Calculated properties

B1 MgO, O self-interstitial, charge -1, spin 1/2, about D3d symmetry, nucleus: Mg with 6 O at 2.11 to 2.17 Å, 2.63 Å from the atom with the most spin, mean of 2 alike by r2SCAN on HSE06 geometries (remark: this charge is never the stable one) → quadrupole coupling eQVzz/h of ²⁵Mg 2.56 MHz, net spin on the atom (in its Voronoi cell) 0.003 electrons